Formula  Case  Theory  Remark  Bond dissociation energy at 0 K [eV]
gas-phase dissociation AlMe3(py) → AlMe2(py) + CH3  py: pyridine  ωB97M-V//ωB97X-D3(BJ)  not checked against measurements  3.14
gas-phase AlCl₂(SH) fragmentation yielding AlCl₂ and SH  -  CCSD(T)//ωB97X-D3(BJ)  not checked against measurements  4.00